Simulation summary

Task: estimate the r2SCAN+rVV10 result for the reaction Ga-O + H2 → Ga-H + H-O of one molecule with one Ga-O bond in amorphous Ga2O3 (at one 1.92 Å bond picked as typical, with the attacked Ga bonded to 5 O, and the leaving O to 3 Ga at angles of 113° and 115° to the bond, in the product) (remark: a learned potential made the glass; other bonds change too; reducing the cations instead may be far more favourable).
Answer: distance between the attacked Ga and the leaving O 3.69 angstrom, Ga–H attack distance (target atom to the attacking atom of the molecule) 1.58 angstrom, interatomic distance between the reacting molecule's attacking H and the migrating H 2.94 angstrom and distance d(O–H) between the leaving and transferred atoms 0.99 angstrom